Computed values

* tetragonal YZr<sub>2</sub>Ga<sub>9</sub> (P4/mmm, tetragonal), neutral Ga monovacancy (site 3 of 4), 24-atom supercell, elemental reference states: r2SCAN+SOC (remark: doubtful: it includes the strain energy of another functional's geometry) defect formation energy 0.64 eV